With r2SCAN+rVV10, we obtain for a cubic InAs (110)/cubic Xe (110) stack a work of separation (WoS) of 0.210 J/m², a shortest nearest-neighbour distance across the interface of 3.66 Å and a potential step due to the interface dipole of 0.481 eV.
With r2SCAN+rVV10, we obtain for a zircon-type TaBO4 (100)/hexagonal MoTe2 (0001) stack a work of separation (WoS) of 0.359 J/m², a shortest nearest-neighbour distance across the interface of 3.22 Å and a potential step due to the interface dipole of 0.0375 eV.
With r2SCAN+rVV10, we obtain for a cubic ScPt (110)/monoclinic MoTe2 (001) stack a work of separation (WoS) of 1.18 J/m², a shortest nearest-neighbour distance across the interface of 2.69 Å and a contact potential difference Φ(film) − Φ(substrate) of -1.06 eV.
Calculations on a tetragonal Fe2B (001)/cubic BeSe (100) stack with r2SCAN+rVV10 (remark: this method failed a lab check: work of separation) yield a work of separation (WoS) of 1.87 J/m².